Simulation summary

orthorhombic ZrRhAs (zirconium rhodium arsenide) (space group Pnma) by r2SCAN meta-GGA → bulk elastic modulus 189 GPa
orthorhombic Fe2OsAs6 (iron osmium arsenide) (space group Pnnm) by r2SCAN meta-GGA → formation enthalpy -0.17 eV per atom